Simulation summary

When monoclinic ordered KAlSe0.5S1.5 in Cm is calculated with PBEsol, the hole mass (harmonic mean over directions) is 0.677 m_e, the shear modulus (Hill average) is 34.24 GPa, the Young's modulus (Hill average) is 85.16 GPa, the highest zone-centre vibration of the computed cell is 415.2 cm⁻¹, the Poisson's ratio (Hill average) is 0.244 and the longitudinal speed of sound in a polycrystal is 5.759 km/s.
We ran r²SCAN on MgZnC in P4/nmm (1 + 1 superlattice) and found that its hole mass (harmonic mean over directions) is 0.270 m_e and its median energy of the optical transitions is 4.836 eV.
We ran PBEsol on Mg3ZnS2Te2 in Pmm2 (remark: doubtful) and found that its hole mass (harmonic mean over directions) is 0.550 m_e.
We ran PBEsol on monoclinic CeKCsI5Br in Cm (superlattice with a 1 + 1 repeat) and found that its hole mass (harmonic mean over directions) is 1.195 m_e.
We ran PBEsol on monoclinic KCsCAs2 in C2/m (superlattice with a 2 + 2 repeat) (remark: doubtful) and found that its hole mass (harmonic mean over directions) is 1.008 m_e.
When hexagonal LaCmBr3Cl3 in P-6 (superlattice with a 1 + 1 repeat) is calculated with r²SCAN (remark: doubtful), the hole mass (harmonic mean over directions) is 1.985 m_e.
We ran vdW-DF2 on tetragonal AuLa2LiO2Te2 in P-4m2 and found that its hole mass (harmonic mean over directions) is 0.434 m_e.
We ran PBEsol on tetragonal BaHI in P4/nmm and found that its hole mass (harmonic mean over directions) is 0.663 m_e.
When monoclinic ordered YTa0.5Nb0.5O4 in P2/c (superlattice with a 2 + 2 repeat) is calculated with r²SCAN, the hole mass (harmonic mean over directions) is 1.839 m_e and the median energy of the optical transitions is 8.908 eV.
We ran LDA on rhombohedral Zn5CdSe3S3 in R3 (superlattice with a 1 + 1 repeat) and found that its hole mass (harmonic mean over directions) is 0.275 m_e.
We ran mTASK on tetragonal ordered MgAgAs0.5P0.5 in P4mm (superlattice with a 1 + 1 repeat) and found that its hole mass (harmonic mean over directions) is 0.116 m_e.
When monoclinic ordered Si0.5Ge0.5SSe in C2/m (superlattice with a 1 + 1 repeat) is calculated with r2SCAN+D3(BJ), the hole mass (harmonic mean over directions) is 1.437 m_e.
When tetragonal ordered Sn0.125Ge0.125Si0.75 in I-4 (superlattice with a 3 + 3 repeat) is calculated with PBEsol, the hole mass (harmonic mean over directions) is 0.186 m_e.
When Na2SrSeS in P-3m1 (4 + 4 superlattice) is calculated with HSE06, the hole mass (harmonic mean over directions) is 0.835 m_e.
We ran HISS on InCl in Fm-3m and found that its hole mass (harmonic mean over directions) is 0.342 m_e.
We ran HSE06 on RbAlAs in C2/m and found that its hole mass (harmonic mean over directions) is 0.424 m_e.
When tetragonal gallium vanadium oxide (GaVO4) in I-4 is calculated with LDA+U (remark: doubtful), the hole mass (harmonic mean over directions) is 3.835 m_e.
When monoclinic ordered CaZn0.5Cd0.5P in Cm (superlattice with a 1 + 1 repeat) is calculated with PBEsol (remark: doubtful), the hole mass (harmonic mean over directions) is 0.805 m_e.
We ran LDA on orthorhombic strontium titanium oxide (SrTiO3) in Amm2 (remark: doubtful) and found that its hole mass (harmonic mean over directions) is 1.110 m_e.
We ran r²SCAN on t-ZrO2 (remark: doubtful) and found that its hole mass (harmonic mean over directions) is 1.519 m_e.
We ran r²SCAN on monoclinic barium lanthanum copper sulfide (BaLaCuS3) in P21/m (remark: doubtful) and found that its hole mass (harmonic mean over directions) is 1.645 m_e.
We ran SCAN+rVV10 on CuSiAsS in R3m and found that its hole mass (harmonic mean over directions) is 0.363 m_e.
When rhombohedral InSc3Se3S3 in R3 (superlattice with a 1 + 1 repeat) is calculated with r²SCAN, the hole mass (harmonic mean over directions) is 0.553 m_e.
When rhombohedral ordered PbS0.25Se0.25Te0.5 in R-3m is calculated with PBEsol (remark: doubtful), the hole mass (harmonic mean over directions) is 0.105 m_e.
When Li2Au2SeS in Amm2 (1 + 1 superlattice) is calculated with r²SCAN, the hole mass (harmonic mean over directions) is 0.443 m_e.
When InGaSe3 in R3m is calculated with TASK, the hole mass (harmonic mean over directions) is 0.807 m_e.
When rhombohedral TlCaSeBr in R3m is calculated with r2SCAN+rVV10, the hole mass (harmonic mean over directions) is 0.551 m_e.
We ran PBEsol on Cu2AlInBr8 in C2 (1 + 1 superlattice) (remark: doubtful) and found that its hole mass (harmonic mean over directions) is 2.427 m_e.
We ran PBEsol on tetragonal CdCaSi2O6 in P4/mmm (superlattice with a 1 + 1 repeat) and found that its hole mass (harmonic mean over directions) is 1.124 m_e, its shear modulus (Hill average) is 134.6 GPa, its Young's modulus (Hill average) is 340.0 GPa, its Poisson's ratio (Hill average) is 0.263, its longitudinal speed of sound in a polycrystal is 8.693 km/s and its transverse speed of sound in a polycrystal is 4.930 km/s.
When orthorhombic rubidium thallium fluoride (RbTlF2) in Amm2 (superlattice with a 1 + 1 repeat) is calculated with r2SCAN+rVV10 (remark: doubtful), the hole mass (harmonic mean over directions) is 0.738 m_e.
We ran r²SCAN on orthorhombic ordered Ba0.5Ca0.5Mg2Sb2 in Cmme (superlattice with a 2 + 2 repeat) (remark: doubtful) and found that its hole mass (harmonic mean over directions) is 0.343 m_e.
When rhombohedral CaAsH in R3m is calculated with GLLB-SC, the hole mass (harmonic mean over directions) is 0.317 m_e.